Simulation summary

polar orthorhombic (Pca21) ZrO2, (111)-oriented layer strained biaxially by 0%, whole-crystal polarization flip in which oxygen goes through the planes of metal atoms, by way of Pbcm / r²SCAN+rVV10 (remark: this method missed its lab check; real films switch at far lower fields) / intrinsic coercive field for forward switching, from the steepest slope of the energy path: 13.9 MV/cm / intrinsic switching field from the maximum slope of the energy path, backward: 13.9 MV/cm